[r2SCAN] SrCaTi2O6 (strontium calcium titanium oxide) (space group I-42m, tetragonal), (100) face, film 8.1 angstroms in thickness: ionisation energy = 6.41 eV
[optPBE-vdW] BaSr2RhO5 (barium strontium rhodium oxide) (space group Immm, orthorhombic), (100) face, film 7.6 angstroms in thickness: mean density of states in a window of roughly ±0.2 eV centred on EF = 0.440 states/eV per atom, DOS spin polarization near EF = -83.10 %, maximum site-projected spin moment = 0.701 μB
[PBEsol] alpha-PbO2-type stannic oxide (space group Pbcn, orthorhombic) (remark: doubtful): hole effective mass mh* harmonically averaged over directions = 2.208 mₑ
[HSE06] intermetallic AuAg (space group P-3m1, trigonal), (10-11) face, film 9.6 angstroms in thickness: calculated band gap = 0.00 eV